Simulation summary

compound & space group & case & method & bulk modulus [GPa] \\
\hline
tetragonal In$_2$AlPBi$_2$ & I$\bar{4}$m2 & - & PET-OMAD-S (machine-learned potential) & 44 \\
tetragonal ordered Sn$_{0.5}$Ge$_{0.5}$S$_2$ & I$\bar{4}$ & 1 + 1 superlattice & DFT-PBEsol & 17 \\
tetragonal MnCo$_3$Al$_2$Ga$_2$ & P4mm & 2 + 2 superlattice & PET-OMat-S (machine-learned potential) & 157 \\
tetragonal Ir$_4$Co$_3$Ni$_3$ & P4/mmm & 1 + 1 superlattice & PET-OMat-S (machine-learned potential) & 200 \\